Calculated properties

According to PBE, a sheet of SnWS2Se2 (remark: doubtful) has a density of electronic states g(E) within roughly 0.2 eV on either side of the Fermi level of 0.325 states/eV per atom.

According to PBE, Sn3Ge2Si (P3m1) has a cell parameter a of 4.360 angstrom, a cell parameter along the c axis of 10.67 angstrom, a crystallographic density Dx of 5.006 g cm⁻³ and a nearest-neighbor distance averaged over all atoms of 2.658 angstrom.

At the PET-OMAD-S+D3(BJ) (machine-learned potential) level, Cs₂LiInCl₆ (R3̄m) ((0001)-plane biaxial strain: +0.8%) shows a strain energy per atom of 0.489 meV/atom and a mean biaxial stress (tension positive) of 0.372 GPa.

According to PBE, CoPt (Pmma) has a density of electronic states g(E) within roughly 0.2 eV on either side of the Fermi level of 1.022 states/eV per atom, a Fermi-surface average of vF of 3.211 10⁵ m/s, a DOS spin polarization near EF of -58.91 % and a largest local spin magnetic moment μ_spin of 1.918 μB. Measurements on CoPt (CuAuI type, P4/mmm) find an ordered moment of 1.6 μB (for Co, ordered).

At the r²SCAN level, In (I-43d) (-3% biaxial strain in the (001) plane, other dimensions held) shows a nearest-neighbor distance averaged over all atoms of 3.112 angstrom, a smallest first-neighbour distance of indium of 3.112 angstrom and a distance from In to its farthest first-shell neighbor of 3.157 angstrom.

According to PBEsol, WMo₂ (Fmmm) has a distance from W to its farthest first-shell neighbor of 2.722 angstrom.

At the PBE level, HfNb5C5 (Cm) shows a cell volume per atom of 12.4 Å3/atom.

According to r²SCAN, CuAgIn₅Sn (P4mm) (P = 1.5 GPa) has a volume change of -2.764 %.

At the MACE-MPA-0 (machine-learned potential) level, Co₂Ni₃Si₁₀ (Immm) shows a shear modulus (VRH average) of 63.81 GPa, a Young's modulus (Voigt–Reuss–Hill average) of 171.8 GPa, a Hill-averaged Poisson ratio of 0.346, a longitudinal wave speed cL in a polycrystal of 7.504 km s⁻¹, a vt (polycrystal) of 3.637 km s⁻¹ and a Debye temperature (elastic) of 515.0 K.

At the rSCAN level, CuHgO₂ (P3m1) shows a density of electronic states g(E) within roughly 0.2 eV on either side of the Fermi level of 0.743 states/eV per atom and a Fermi-surface average of vF of 2.037 10⁵ m/s.

At the MACE-MPA-0 (machine-learned potential) level, In₂GaAlS₆ (Cm) shows a shear modulus (VRH average) of 23.14 GPa, a Young's modulus (Voigt–Reuss–Hill average) of 60.72 GPa, a Hill-averaged Poisson ratio of 0.312, a longitudinal wave speed cL in a polycrystal of 4.619 km s⁻¹, a vt (polycrystal) of 2.414 km s⁻¹ and a Debye temperature (elastic) of 288.3 K.

At the LDA level, SnSi₄C₅ (R3m) shows a cell parameter a of 3.162 angstrom, a cell parameter along the c axis of 38.95 angstrom, a crystallographic density Dx of 4.299 g cm⁻³, a nearest-neighbor distance averaged over all atoms of 1.890 angstrom, a smallest first-neighbour distance of tin of 2.042 angstrom and a distance from Sn to its farthest first-shell neighbor of 2.176 angstrom.